formula; symmetry; method; remark; result
BaNiAtO6; C2; r2SCAN+U; -; "highest lattice vibrational frequency 660 cm^-1; highest zone-centre LO frequency 660 cm^-1; phonon band center 337 cm^-1; Debye characteristic temperature from the first moment of the phonon spectrum 646 K; largest phonon band gap 43 cm^-1; vibrational zero-point energy 62.7 meV/atom"
Sr₄Mn₃Ge₃O₁₅; P6₃/m, hexagonal; r2SCAN+U; "has imaginary modes; may be too low, without LO-TO splitting"; highest lattice vibrational frequency 785 cm^-1
orthoenstatite-type MgGeO₃; -; r2SCAN meta-GGA; -; "highest lattice vibrational frequency 921 cm^-1; highest zone-centre LO frequency 921 cm^-1; phonon band center 417 cm^-1; Debye characteristic temperature from the first moment of the phonon spectrum 799 K; largest phonon band gap 96 cm^-1; vibrational zero-point energy 77.5 meV/atom"
AlPSeS₃; P1, triclinic; r2SCAN meta-GGA; -; "highest lattice vibrational frequency 571 cm^-1; highest zone-centre LO frequency 567 cm^-1; phonon band center 268 cm^-1; Debye characteristic temperature from the first moment of the phonon spectrum 515 K; largest phonon band gap 34 cm^-1; vibrational zero-point energy 49.9 meV/atom"
Ag₂CrO₄; Pnma, orthorhombic; r2SCAN meta-GGA; -; "highest lattice vibrational frequency 911 cm^-1; highest zone-centre LO frequency 911 cm^-1; phonon band center 312 cm^-1; Debye characteristic temperature from the first moment of the phonon spectrum 599 K; largest phonon band gap 387 cm^-1; vibrational zero-point energy 58.1 meV/atom"
wurtzite-stannite Cu₂MgSiSe₄; -; r2SCAN meta-GGA; -; "highest lattice vibrational frequency 436 cm^-1; highest zone-centre LO frequency 433 cm^-1; phonon band center 181 cm^-1; Debye characteristic temperature from the first moment of the phonon spectrum 347 K; largest phonon band gap 93 cm^-1; vibrational zero-point energy 33.7 meV/atom"
HoSeF; Pnma, orthorhombic; r2SCAN meta-GGA; -; "highest lattice vibrational frequency 476 cm^-1; phonon band center 182 cm^-1; Debye characteristic temperature from the first moment of the phonon spectrum 349 K; largest phonon band gap 34 cm^-1; vibrational zero-point energy 33.9 meV/atom; constant-volume specific heat capacity at 298 K 0.262 kJ/(kg K)"
Sr₂GeAsN; P2₁/m, monoclinic; r2SCAN meta-GGA; -; "highest lattice vibrational frequency 711 cm^-1; highest zone-centre LO frequency 711 cm^-1; phonon band center 188 cm^-1; Debye characteristic temperature from the first moment of the phonon spectrum 360 K; largest phonon band gap 290 cm^-1; vibrational zero-point energy 34.9 meV/atom"
Ba₆Ga₅O; R3̄c, rhombohedral; r2SCAN meta-GGA; -; "highest lattice vibrational frequency 221 cm^-1; phonon band center 102 cm^-1; Debye characteristic temperature from the first moment of the phonon spectrum 196 K; largest phonon band gap 28 cm^-1; vibrational zero-point energy 19.0 meV/atom; constant-volume specific heat capacity at 298 K 0.246 kJ/(kg K)"
CaY₂Si₂S₈; Cc, monoclinic; r2SCAN meta-GGA; -; "highest lattice vibrational frequency 582 cm^-1; highest zone-centre LO frequency 582 cm^-1; phonon band center 243 cm^-1; Debye characteristic temperature from the first moment of the phonon spectrum 466 K; largest phonon band gap 111 cm^-1; vibrational zero-point energy 45.2 meV/atom"
TiF₄; P2₁/c, monoclinic; r2SCAN+rVV10; -; "highest lattice vibrational frequency 829 cm^-1; highest zone-centre LO frequency 829 cm^-1; phonon band center 324 cm^-1; Debye characteristic temperature from the first moment of the phonon spectrum 622 K; largest phonon band gap 78 cm^-1; vibrational zero-point energy 60.3 meV/atom"
BaC2O4·2H2O; P21/c; r2SCAN+rVV10; -; "highest lattice vibrational frequency 3491 cm^-1; highest zone-centre LO frequency 3491 cm^-1; phonon band center 886 cm^-1; Debye characteristic temperature from the first moment of the phonon spectrum 1699 K; largest phonon band gap 1515 cm^-1; vibrational zero-point energy 164.7 meV/atom"